Simulation summary

[rVV10] C4Te6 [P2_1/c, #14] (remark: doubtful: it relaxed to a cell whose proportions differ from the given one's by over 8%): hole effective mass m_h* harmonically averaged over directions = 0.691 mₑ
[DFT-PBEsol] SnHfLaNaO6 [R3, #146] (remark: doubtful): hole effective mass m_h* harmonically averaged over directions = 1.554 mₑ
[r2SCAN+D3(BJ)+SOC] SnBaK2I6 [R3, #146] (remark: doubtful): hole effective mass m_h* harmonically averaged over directions = 1.534 mₑ
[DFT-r2SCAN] Ag2BaSiS2Te2 [C2, #5]: hole effective mass m_h* harmonically averaged over directions = 0.471 mₑ
[DFT-PBEsol] Au3RbS2 [P-3m1, #164]: hole effective mass m_h* harmonically averaged over directions = 0.386 mₑ, arithmetic mean of the Voigt and Reuss shear moduli = 5.77 GPa, Young's modulus E in the Hill approximation = 15.17 GPa, elastic tensor component C11 = 26.19 GPa, elastic tensor component C12 = 14.76 GPa
[mBEEF] BeNaAs [P4/nmm, #129]: hole effective mass m_h* harmonically averaged over directions = 0.321 mₑ
[WC] ordered K3AuSe1.5S0.5 [R3, #146] (remark: doubtful): hole effective mass m_h* harmonically averaged over directions = 2.605 mₑ
[r2SCAN+D3(BJ)] ordered Al0.25Ga0.75OF [P3m1, #156]: hole effective mass m_h* harmonically averaged over directions = 2.367 mₑ, arithmetic mean of the Voigt and Reuss shear moduli = 70.42 GPa, Young's modulus E in the Hill approximation = 186.2 GPa, elastic tensor component C11 = 284.9 GPa, elastic tensor component C12 = 188.6 GPa
[vdW-DF2] Ta2CdO6 [C2/m, #12]: hole effective mass m_h* harmonically averaged over directions = 1.375 mₑ
[DFT-r2SCAN] PdBaF6 [Fm-3m, #225] (remark: doubtful): hole effective mass m_h* harmonically averaged over directions = 7.893 mₑ
[optB88-vdW] Mg2CdZnO4 [Pmmm]: hole effective mass m_h* harmonically averaged over directions = 0.850 mₑ
[DFT-r2SCAN] InNa2SbI3Br3 [P1, #1]: hole effective mass m_h* harmonically averaged over directions = 0.411 mₑ, maximum zone-centre vibrational frequency of the computational cell = 163.4 cm^-1, formation energy referenced to the R3 phases of Na2InSbI6 and Na2InSbBr6 = 11.72 meV atom⁻¹